Q: What does PBEsol give for BaSrZrTiO$_{6}$ (space group Pmm2) (remark: doubtful: the cell and its end members may not have kept one structure)?
A: The mixing enthalpy with respect to P4mm Ba$_{2}$ZrTiO$_{6}$ and P4mm Sr$_{2}$ZrTiO$_{6}$ is 3.637 meV per atom.

Q: What does PBEsol give for N replacing O (N$_{\mathrm{O}}$) (site 5 of 6) in MgZnO$_{2}$ (space group P3m1) (1 in every 18 substituted)?
A: The unit-cell parameter a is 3.263 Å, the c is 15.57 Å, the average distance from the dopant site to its 4 nearest neighbors is 2.047 Å and the atomic volume change ΔΩ/Ω$_{0}$ is 0.883 %.

Q: What does MACE-MPA-0 (machine-learned potential) give for Sc$_{2}$O$_{2}$Se (space group I4/mmm)?
A: The atomic volume is 14.9 Å³ per atom.

Q: What does RPBE give for a (010) slab of Na$_{3}$ScCl$_{6}$ (space group P2$_{1}$/c) (film 7.2 angstroms in thickness) (remark: doubtful: it includes the strain energy of another functional's geometry)?
A: The specific surface energy is 0.20 J m-2.

Q: What does PET-OMat-S (machine-learned potential) give for VTaC2 (space group P4/mmm)?
A: The heat of formation is -0.52 eV atom⁻¹.

Q: What does PW91 give for a (0001) slab of C40 vanadium disilicide (space group P6$_{4}$22) (film 4.2 angstroms in thickness)?
A: The work function φ is 4.36 eV.
As measured, VSi2 (P6222) has a work function of 3.2 eV (298 K).

Task: estimate the r²SCAN result for Sn replacing Ge (Sn$_{\mathrm{Ge}}$) in CaPd$_{2}$Ge$_{2}$ (space group I4/mmm) (1 in every 10 substituted).
Answer: unit-cell parameter a 4.356 Å, c 10.13 Å, average distance from the dopant site to its 5 nearest neighbors 2.665 Å and atomic volume change ΔΩ/Ω$_{0}$ 2.325 %

Q: What does LDA give for a (0001) slab of alpha-cobalt (space group P6$_{3}$/mmc) (film 11.9 angstroms in thickness)?
A: The near-Fermi-level density of states (DOS, window half-width ≈ 0.2 eV) is 0.936 states/eV per atom, the spin polarization near E$_{F}$ is -61.53 % and the maximum atom-resolved spin moment is 1.642 μ_B.

Task: estimate the LDA result for a (11-20) slab of Y$_{2}$ScInN$_{4}$ (space group R3m) (film 6.7 angstroms in thickness) (remark: doubtful: it includes the strain energy of another functional's geometry).
Answer: specific surface energy 2.29 J m-2

Q: What does PBE0@PBE give for tin dioxide (SnO$_{2}$) (space group P3$_{1}$21)?
A: The calculated energy gap is 4.02 eV.
Measurements on SnO2 (P42/mnm) find a band gap of 3.6 eV (n-type).

Task: estimate the PBEsol result for LuInAl$_{2}$O$_{6}$ (space group R3).
Answer: hole effective mass (harmonic mean over directions) 2.148 m0 and mixing enthalpy with respect to R3c LuAlO$_{3}$ and R3c InAlO$_{3}$ 12.76 meV per atom

Q: What does LDA give for NiAs-type nickel bismuthide (space group P6$_{3}$/mmc)?
A: The near-Fermi-level density of states (DOS, window half-width ≈ 0.2 eV) is 0.629 states/eV per atom and the ⟨v$_{F}$⟩ is 5.967 10⁵ m/s.

Task: estimate the r²SCAN result for a (110) slab of CsRbFCl (space group P4mm) (film 6.3 angstroms in thickness).
Answer: calculated energy gap 5.41 eV

Q: What does vdW-DF-C09 give for AsHgNaSb3Sc3 (space group R3m)?
A: The CBM effective mass is 0.14 m0.

Task: estimate the HSEsol result for Sb replacing Ge (Sb$_{\mathrm{Ge}}$) (site 2 of 2) in Ge$_{5}$HfN$_{8}$ (space group I-4) (1 in every 10 substituted) (remark: doubtful: the moment doesn't fit the electron count, so bands are partly filled on this k-mesh).
Answer: calculated maximum gap around the Fermi energy 1.060 eV, calculated highest occupied to lowest unoccupied eigenvalue gap 0.000 eV, total spin moment m$_{s}$ of the cell 0.750 μ_B and maximum atom-resolved spin moment 0.124 μ_B

Q: What does r²SCAN give for Cd replacing Na (Cd$_{\mathrm{Na}}$) in NaAu$_{2}$ (space group Fd-3m) (1 in every 8 substituted)?
A: The near-Fermi-level density of states (DOS, window half-width ≈ 0.4 eV) is 0.243 states/eV per atom.